Simulation summary

lone Cu adatom on an Cr-doped Cu(111) surface (1/4 of top-layer sites substituted) | RPBE (remark: not checked against measurements; the added element's arrangement is assumed) | adatom migration barrier for hopping in the most favourable direction: 0.235 eV